{"compound": "gaseous tris(dimethylamido)bismuth (Bi(NMe2)3)", "system": "Bi atom (bonded to 3 N), isolated molecule", "method": "r2SCAN+rVV10", "bismuth–nitrogen bond length [angstrom]": 2.15}